Computed values

YSc4N5 (R-3m), Si replacing N (Si(N)) (site 2 of 3), 1 in 15 / DFT-PBEsol / energy of substitution: 6.2 eV